Computed values

At the r2SCAN+U level, MoInBa2O6 in R-3m shows a gap slope with pressure of -8.6 meV/GPa, a theoretical gap slope with log volume of 1.04 eV, a theoretical least direct gap slope with log volume of 1.04 eV, a log moment slope with log volume of 0.18 and a hydrostatic bulk modulus of 122 GPa.
According to r2SCAN, SnAg3F7 in Cm has a gap slope with pressure of -27.1 meV/GPa, a theoretical gap slope with log volume of 1.53 eV and a hydrostatic bulk modulus of 56.2 GPa.
At the r2SCAN+rVV10 level, CuMnInSe3 in Cm shows a gap slope with pressure of 59.0 meV/GPa, a theoretical gap slope with log volume of -3.57 eV, a theoretical least direct gap slope with log volume of -3.57 eV, a log moment slope with log volume of 0.17 and a hydrostatic bulk modulus of 60.6 GPa.
According to r2SCAN+rVV10, antifluorite ReK2Br6 has a gap slope with pressure of -106 meV/GPa, a theoretical gap slope with log volume of 2.01 eV, a theoretical least direct gap slope with log volume of 1.63 eV, a log moment slope with log volume of 0.12 and a hydrostatic bulk modulus of 19.0 GPa.